DFT results

At the optB88-vdW//rev-vdW-DF2 level, CH3C* dissociation into CH3* and C* on Ir(100) (remark: not checked against measurements) shows a reaction energy (each species adsorbed separately) of 0.45 eV. At the HSE06-D3(BJ)//r²SCAN+rVV10 level, the ligand transfer F* + SiCl2(CH3)2 → Cl* + SiFCl(CH3)2, which hands Cl to a top Ca atom (originally bonded to 7 F) on CaF2(111) (1.52 nm² cell) (remark: r2SCAN+rVV10 missed its lab check on barriers; a lower path may exist) shows an activation barrier (from the adsorbed state) of 0.45 eV, a transition-state energy (relative to the separated reactants) of -0.14 eV, a reverse barrier (from an intermediate) of 1.19 eV and an overall barrier (largest rise from any state to a later one, desorption included) of 0.63 eV. At the PBE0-D3(BJ)/SMD//B3LYP-D4 level, the reaction of H3O⁺(aq) with the Ga2O3 model cluster GaCl2(H2O)-OGa(OH)2(H2O) that hydrolyzes the Ga–O bond (hydrolytic pathway, 1 M etchant, 3 added explicit waters) (remark: this method missed its lab check; the metal has fewer neighbors than in many solids, so may react far more easily than its film; the metal may hold too few waters; ωB97M-V's barriers on metals are below measured ones; forms with a further bridge, which can be much lower, were left out) shows a Gibbs energy barrier at 25 °C (largest rise from the reactants or any minimum reached first) of 27.3 kJ/mol and a log10 of the Eyring rate per bond in s⁻¹ (25 °C, 1 mol/L of etchant) of 8.0. At the HSE06 level, non-centrosymmetric orthorhombic ZrO2 (Pca2_1) with a cation-site Al fraction of 12.5%, a compensating O-site vacancy fraction of 3.12% and dopant clustering on adjacent sites (at zero stress, Zr28Al4O62 supercell without domain walls, tensor axes: 1 long axis, 3 along P (P = 0 in fluorite)) (remark: not checked against measurements) shows an elastic constant C11 of 268 GPa, an elastic constant C22 of 358 GPa, an elastic constant C33 of 364 GPa, an elastic constant C23 of 106 GPa, an elastic constant C13 of 69 GPa and an elastic constant C12 of 104 GPa. According to ωB97M-V/SMD//B3LYP-D4, the oxidation of the Si–Si bond in the silicon cluster model Si(SiH3)(OH)2-SiH3 by HO2⁻ in aqueous solution (no further explicit waters, etchant at 1 mol/L, an alternative to the lowest path found, multistep oxidation) (remark: this method missed its lab check; with so few waters the barrier may be far off) has a Gibbs energy barrier at 25 °C (largest rise from the reactants or any minimum reached first) of 40.3 kJ/mol. According to HISS, the NV center (N_C–V_C) in cubic diamond (C) (total magnetic moment 1 μB for q = 0 and 2 μB for q = -1) (remark: may be a broken-symmetry spin state; such values missed their lab check) has an emission width at 0 K (electron capture at charge 0) of 0.23 eV and an emission width at 0 K (hole capture at charge -1) of 0.25 eV. According to harmonic transition-state theory on RPBE//rev-vdW-DF2, the elementary step MoO2Br2* → MoO2Br* + Br* on the Si-terminated (110) surface of Mo3Si at a preadsorbed Si coverage of 8.9 nm⁻² (surface cell area 1.35 nm²) (remark: may be too fast, as any rise to the separated fragments isn't counted) has a log10 of the forward rate constant in s⁻¹ (200 °C) of 11.8, a log10 of the forward rate constant in s⁻¹ (300 °C) of 12.0, a log10 of the forward rate constant in s⁻¹ (400 °C) of 12.1 and a log10 of the reaction probability per collision from the gas (300 °C) of 0.0. At the HSE06 level, a cobalt interstitial (Co_i) in cubic GaAl3P4 [P-43m] (chemically ordered alloy) (remark: a lower state may be missing; less sure for a partly filled d or f shell; this method missed its lab check) shows a transition level above valence band (+1/0) of 2.08 eV and a transition level below conduction band (+1/0) of 0.22 eV.